crystal, space group, theory, result
Ag3RuI2F6, No. 12, hybrid DFT (HSE06), calculated min. direct gap 0.91 eV
NaICl2, R-3m, r²SCAN+rVV10, me* in the ab plane 1.6 m0; electron m* (∥ c) 0.27 m0
MnCoRhGa, No. 216, DFT (r2SCAN), density of states at the Fermi level 0.26 per eV per atom
A15 V3Al, -, DFT (r2SCAN), EFG tensor eigenvalue Vzz for V 2.05 ×10²¹ V/m²; (Vxx − Vyy)/Vzz at the V site 0.93; magnitude of e²qQ/h at the V site 2.58 MHz; highest zero-field quadrupole resonance frequency of the V nuclei 0.501 MHz; EFG tensor eigenvalue Vzz for Al 0.38 ×10²¹ V/m²; (Vxx − Vyy)/Vzz at the Al site 0.00
UP2O6F2, No. 164, r²SCAN+rVV10, me* (DOS) 15 m0; electron effective density of states (Nc) at room temperature 1.4e+21 per cm³; gap to the next-higher conduction band in the same spin channel 0.05 eV; hole eff. mass 22 m0; hole DOS mass mdh 18 m0; valence-band effective DOS at room temperature 1.9e+21 per cm³
ScNbB4, No. 71, DFT (r2SCAN), nearest-neighbour B–B distance 1.77 angstrom; distance between the nearest scandium and boron atoms 2.46 angstrom; distance between the nearest niobium and boron atoms 2.47 angstrom
Ca6Si2Bi, Immm, DFT (r2SCAN), Ca-3d N(EF) per eV per Ca atom 0.33; Si-3p N(EF) per eV per Si atom 0.23; Bi-6s N(EF) per eV per Bi atom 0.001; Bi-6p N(EF) per eV per Bi atom 0.029
GdCuW2O8, P-1, DFT (r2SCAN), hull distance 21 meV atom⁻¹; cohesive energy (E_coh) 6.32 eV atom⁻¹; mass density 7.90 g cm⁻³; formation energy E_f calculated with spin–orbit coupling (SOC) -2.428 eV atom⁻¹
TiO2, P3121, DFT (r2SCAN), 3d-projected electron count per Ti site in the occupied bands 2.0; occupied Ti 3d band centre relative to the VBM -2.37 eV; 2p-projected electron count per O site in the occupied bands 4.8; occupied O 2p band centre relative to the VBM -1.65 eV
Hf2Ir5Sn, No. 55, DFT (r2SCAN), formation energy per atom -0.83 eV atom⁻¹
Mg3Cu2, No. 127, DFT (r2SCAN), "CIELAB lightness L* 94; CIELAB a* 0.00; CIELAB yellow-blue coordinate b* 1; CIE 1976 a,b chroma 1"
ordered Ba0.5Sr0.5ZnGe, No. 164, DFT (r2SCAN), Ba-5d N(EF) per eV per Ba atom 0.44; Sr-4d N(EF) per eV per Sr atom 0.16; Zn-3d N(EF) per eV per Zn atom 0.005; Ge-4s N(EF) per eV per Ge atom 0.002; Ge-4p N(EF) per eV per Ge atom 0.14